monoclinic In5N2AsSb2 (Cm) / r2SCAN / electronic DOS in a window of about ±0.2 eV centered on the Fermi energy: 0.112 states/eV per atom